## W2TiMoSe8 (Pmm2), +2% biaxial strain in the (010) plane
r2SCAN+rVV10 results
density of states within about 0.4 eV of the Fermi level: 0.252 states/eV per atom

## Fe2OSe (Cmmm)
PBEsol results
density of states within about 0.4 eV of the Fermi level: 1.049 states/eV per atom
largest spin moment on one atom: 2.528 μB

## δ3-MoN
PW91 results
remark: doubtful: the average over energy may be far from the value at the Fermi level itself, and can even change the other way
density of states within about 0.4 eV of the Fermi level: 0.406 states/eV per atom

## hexagonal CuAl₅Ir (P-6m2)
r2SCAN results
density of states within about 0.4 eV of the Fermi level: 0.378 states/eV per atom

## rhombohedral Cu₅Mo (R-3c), +3% (0001) biaxial strain
LDA results
density of states within about 0.4 eV of the Fermi level: 0.802 states/eV per atom
energy relative to the unstrained cell: 19.77 meV/atom
mean in-plane stress, positive in tension: 8.347 GPa

## trigonal TaNBr (P3m1), under 1.5 GPa
PBE+D3(BJ) results
density of states within about 0.4 eV of the Fermi level: 0.415 states/eV per atom

## NbPCl (P-6m2)
PBE+D3(BJ) results
density of states within about 0.4 eV of the Fermi level: 0.646 states/eV per atom

## monoclinic SnGe (Pm)
vdW-DF-cx results
density of states within about 0.4 eV of the Fermi level: 0.086 states/eV per atom